First-principles data

the aqueous half-reaction [MoF2(OH)2(H2O)2] + e⁻ ⇌ [MoF2(OH)2(H2O)2]⁻ by PBE0-D3(BJ)/SMD//B3LYP-D4 with 12 explicit outer waters (remark: the method's mean absolute error on like measurements is 0.19 V) → standard reduction potential vs SHE -0.28 V
the aqueous half-reaction [MoO2F2(H2O)2] + e⁻ ⇌ [MoOF2(OH)2]⁻ + H2O by PBE0-D3(BJ)/SMD//B3LYP-D4 with no outer waters and a literature proton hydration energy (remark: the same calculation in ωB97M-V/SMD missed its lab check; the method's mean absolute error on like measurements is 0.38 V) → standard reduction potential vs SHE 0.14 V
aqueous half-reaction [RuO2F2(H2O)] + H2O + 2 H⁺ + 2 e⁻ ⇌ [RuF2(OH)2(H2O)2] by PBE0-D3(BJ)/SMD//B3LYP-D4 with no outer waters (remark: the same calculation in ωB97M-V/SMD missed its lab check; the method's mean absolute error on like measurements is 0.38 V) → standard reduction potential vs SHE 1.28 V
aqueous-phase cathodic half-reaction [Ru(OH)$_2$(H$_2$O)$_4$]⁺ + H⁺ + e⁻ → [Ru(OH)(H$_2$O)$_5$]⁺ by PBE0-D3(BJ)/SMD//B3LYP-D4 with 12 explicit outer waters (remark: the method's mean absolute error on like measurements is 0.19 V) → standard reduction potential vs SHE -0.19 V
[Ru(SO$_4$)(H$_2$O)$_5$]⁺(aq)/[Ru(SO$_4$)(H$_2$O)$_5$](aq) half-cell, ligand, in any protonation state: sulfate by PBE0-D3(BJ)/SMD//B3LYP-D4 with no outer waters and a literature proton hydration energy (remark: the same calculation in ωB97M-V/SMD missed its lab check; the method's mean absolute error on like measurements is 0.38 V; a structure keeps a stray imaginary mode) → standard reduction potential vs SHE 0.22 V
aqueous half-reaction [Ru(OH)4(H2O)2] + e⁻ ⇌ [Ru(OH)4(H2O)2]⁻ by ωB97M-V/C-PCM//B3LYP-D4 with no outer waters and a literature proton hydration energy (remark: the same calculation in ωB97M-V/SMD missed its lab check) → standard reduction potential vs SHE -0.07 V
aqueous half-reaction [Fe(CN)(H2O)5]²⁺ + e⁻ ⇌ [Fe(CN)(H2O)5]⁺, ligand, in any protonation state: cyanide by PBE0-D3(BJ)/SMD//B3LYP-D4 with 12 explicit outer waters (remark: the method's mean absolute error on like measurements is 0.19 V; a structure keeps a stray imaginary mode) → standard reduction potential vs SHE 0.84 V
the aqueous half-reaction [VOF(OH)(H2O)3]⁺ + H⁺ + e⁻ ⇌ [VOF(H2O)4]⁺ by LC-ωPBE-D3(BJ)/SMD//B3LYP-D4 with no outer waters (remark: the same calculation in ωB97M-V/SMD missed its lab check; the method's mean absolute error on like measurements is 0.44 V) → standard reduction potential vs SHE 1.47 V
aqueous half-reaction [Cu(C3H4N2)(H2O)4]²⁺ + e⁻ ⇌ [Cu(C3H4N2)(H2O)2]⁺ + 2 H2O, ligand, in any protonation state: imidazole by ωB97M-V/C-PCM//B3LYP-D4 with no outer waters and a literature proton hydration energy (remark: the same calculation in ωB97M-V/SMD missed its lab check) → standard reduction potential vs SHE 0.96 V
aqueous half-reaction [Mn(NH3)3(H2O)3]³⁺ + e⁻ ⇌ [Mn(NH3)3(H2O)3]²⁺ by LC-ωPBE-D3(BJ)/SMD//B3LYP-D4 with no outer waters and a literature proton hydration energy (remark: the same calculation in ωB97M-V/SMD missed its lab check; the method's mean absolute error on like measurements is 0.44 V) → standard reduction potential vs SHE 1.33 V
aqueous half-reaction [Mn(OH)4(H2O)2]⁻ + H⁺ + e⁻ ⇌ [Mn(OH)3(H2O)]⁻ + 2 H2O by LC-ωPBE-D3(BJ)/SMD//B3LYP-D4 with no outer waters (remark: the same calculation in ωB97M-V/SMD missed its lab check; the method's mean absolute error on like measurements is 0.44 V; a structure keeps a stray imaginary mode) → standard reduction potential vs SHE 0.55 V
aqueous half-reaction [Ce(C4H4O6)(H2O)6]²⁺ + e⁻ ⇌ [Ce(C4H4O6)(H2O)6]⁺, ligand, in any protonation state: L-tartrate by LC-ωPBE-D3(BJ)/SMD//B3LYP-D4 with no outer waters and a literature proton hydration energy (remark: the same calculation in ωB97M-V/SMD missed its lab check; the method's mean absolute error on like measurements is 0.44 V) → standard reduction potential vs SHE 2.32 V